1. gaseous Pd(MeCp)(allyl), name: (allyl)(methylcyclopentadienyl)palladium: ωB97M-V//ωB97X-D3(BJ) C 2p component of the MO hosting the attached electron after anion rearrangement 64 %, Pd 4d component of the MO hosting the attached electron after anion rearrangement 32 %, RMS radius of the excess-electron orbital in the rearranged anion 2.4 Å